Computed values

## SnSi6CGe6 (R3m)
SG4 results
remark: doubtful: it includes the strain energy of another functional's geometry
formation energy from the elements: 0.25 eV/atom

## ordered Hg0.5Zn0.5O (R-3m)
PBEsol results
remark: doubtful
directionally averaged hole effective mass (harmonic mean): 1.237 m_0

## YTi2Al4 (I4/mmm)
MACE-MPA-0 (machine-learned potential) results
remark: without LO-TO splitting
top zone-centre optical mode: 280 cm^-1

## FePt6Ni (P4/mmm)
optB88-vdW results
calculated energy gap: 0.00 eV